Within WC, CuPt-ordered In0.5Ga0.5Sb (+2% biaxial strain in the (11-20) plane) is found to have a calculated band gap of 0.0 eV. Experimentally, unstrained In0.5Ga0.5Sb (alloy, F-43m) has a band gap of 0.43 eV.
Within r2SCAN meta-GGA, KAlRu2O6 in Imm2 (+1% biaxial strain in the (001) plane) is found to have a calculated band gap of 0.0 eV.